Simulation summary

Sb4Se3Te3 [Pm] was studied in GLLB-SC, where its hole mass (harmonic mean over directions) equals 0.084 m_e.
Within GGA-PBEsol, YScTa2O8 [P1] (remark: doubtful) is found to have a hole mass (harmonic mean over directions) of 2.843 m_e.
ScInAl2N4 [R-3m, rhombohedral] was studied in GGA-PBE, where its hole mass (harmonic mean over directions) equals 0.693 m_e, its shear modulus (Hill average) equals 135.2 GPa, its Young's modulus (Hill average) equals 333.6 GPa, its elastic constant C11 equals 414.6 GPa and its elastic constant C12 equals 125.1 GPa.
Within GGA-PBE, Y3LuO6 [Cm, monoclinic] is found to have a hole mass (harmonic mean over directions) of 0.876 m_e.
Within GGA-PBE, K4Sn3Si9P12 [Pm] is found to have a hole mass (harmonic mean over directions) of 3.354 m_e and an energy of mixing from KSn3P3 and KSi3P3 in the Pnma structure of 28.46 meV/atom.
Pb2SnSiO6 [R-3, rhombohedral] was studied in MS2, where its hole mass (harmonic mean over directions) equals 0.674 m_e.
SnSiO4 [C2221] was studied in r²SCAN (remark: doubtful), where its hole mass (harmonic mean over directions) equals 3.905 m_e.
A free-standing 2D crystal of In4TeSeS2 [Pm, monoclinic] (1 layer thick) was studied in LDA, where its hole mass (harmonic mean over directions) equals 0.230 m_e.
Within GGA-PBEsol, Cd2SiGeO6 [R-3, rhombohedral] is found to have a hole mass (harmonic mean over directions) of 1.835 m_e.
Ba2SrPbTi4O12 [Cm, monoclinic] was studied in GGA-PBEsol (remark: doubtful), where its hole mass (harmonic mean over directions) equals 1.554 m_e.
Within GGA-PBE, BaSrZr2O6 [I4mm, tetragonal] (remark: doubtful) is found to have a hole mass (harmonic mean over directions) of 1.355 m_e.
A free-standing 2D crystal of ordered InSe0.75S0.25 [Pmn2_1, orthorhombic] (1 layer thick) was studied in PBE+D3(BJ) (remark: doubtful), where its hole mass (harmonic mean over directions) equals 3.532 m_e.
A free-standing 2D crystal of GeAsSe [Pnna, orthorhombic] (2-layer slab) was studied in PBEsol+D3(BJ) (remark: doubtful), where its hole mass (harmonic mean over directions) equals 2.115 m_e.
Within GGA-PBEsol, BaSrHfSnO6 [I-4] (remark: doubtful) is found to have a hole mass (harmonic mean over directions) of 1.418 m_e.
A free-standing 2D crystal of SrH4O3 [Pmc2_1, orthorhombic] (2-layer slab) was studied in PBE+D3(BJ) (remark: doubtful), where its hole mass (harmonic mean over directions) equals 3.735 m_e.
A free-standing 2D crystal of AgSbBr4 [P2/m, monoclinic] (2-layer slab) was studied in LDA, where its hole mass (harmonic mean over directions) equals 1.309 m_e.
cubic perovskite potassium zinc fluoride was studied in LDA (remark: doubtful), where its hole mass (harmonic mean over directions) equals 1.036 m_e.
YSc2Al2N5 [C2/m, monoclinic] was studied in GGA-PBEsol, where its hole mass (harmonic mean over directions) equals 0.418 m_e.
NiPt3O8 [P-3m1, trigonal] was studied in GGA-PBE, where its hole mass (harmonic mean over directions) equals 2.509 m_e.
Within rev-vdW-DF2, Ge2Sb2S5 [P-3m1, trigonal] (remark: doubtful) is found to have a hole mass (harmonic mean over directions) of 0.415 m_e.
A free-standing 2D crystal of Ga8Se5TeS2 was studied in MS2, where its hole mass (harmonic mean over directions) equals 0.266 m_e.
Within GGA-PBEsol, In3Ga3As2P4 [Cm, monoclinic] is found to have a hole mass (harmonic mean over directions) of 0.100 m_e and an energy of mixing from InGaAs2 and InGaP2 in the R3m structure of 3.947 meV/atom.
β-quartz germanium dioxide [P6_222, hexagonal] was studied in LDA (remark: doubtful), where its hole mass (harmonic mean over directions) equals 3.407 m_e.
ordered SnSe1.5S0.5 [R-3m, rhombohedral] was studied in GGA-PBE (remark: doubtful), where its hole mass (harmonic mean over directions) equals 0.759 m_e.
Within optB86b-vdW, ScGaGeSiO7 [P1, triclinic] is found to have a hole mass (harmonic mean over directions) of 2.947 m_e.
Within GGA-PBEsol, Na3LiNb4O12 [R3, rhombohedral] (remark: doubtful) is found to have a hole mass (harmonic mean over directions) of 3.457 m_e.
Within r²SCAN, CsYHgS3 [Cmcm] (remark: doubtful) is found to have a hole mass (harmonic mean over directions) of 0.722 m_e.
GeBi2Te4 [R3m] was studied in LDA, where its hole mass (harmonic mean over directions) equals 0.188 m_e.
Within r²SCAN, TiSnGe4O12 [C2, monoclinic] is found to have a hole mass (harmonic mean over directions) of 2.533 m_e and an energy of mixing from TiGe2O6 and SnGe2O6 in the C2/c structure of -0.784 meV/atom.
LaSi2NbO8 [I-4m2] was studied in GGA-PBEsol (remark: doubtful), where its hole mass (harmonic mean over directions) equals 1.262 m_e.
Within PBE+D3(BJ), a free-standing 2D crystal of ZrGeTe4 [Cmc2_1, orthorhombic] (2-layer slab) is found to have a hole mass (harmonic mean over directions) of 0.245 m_e.
Ga3BAs4 [P-43m] was studied in LDA, where its hole mass (harmonic mean over directions) equals 0.163 m_e and its energy of mixing from BAs and GaAs in the F-43m structure equals 112.9 meV/atom.